DFT results

Within DFT-PBEsol, the band of the O-H stretch of OH bonded to Ta (3 modes per cell) at the reacting site before the step Ta-O-H* + HfCl4 → Ta-O-HfCl3* + HCl (earlier: TaCl5 binds at O-H and loses Cl as HCl, then H2O replaces the grafted group's Cl with OH, releasing HCl (four times)) on α-cristobalite SiO2(101) with a single-silanol density of 4.9 nm⁻² (computational cell 1.6 nm² in area) (remark: such values missed their lab check in r2SCAN+rVV10) is found to have a harmonic wavenumber (intensity-weighted mean) of 3716 cm-1.